First-principles data

We ran revPBE on YGaO3 [No. 155] and found that its mean atomic volume is 12.7 Å³/atom.

When GaAlAs2 [No. 8] is calculated with PBEsol, the mean atomic volume is 23.0 Å³/atom.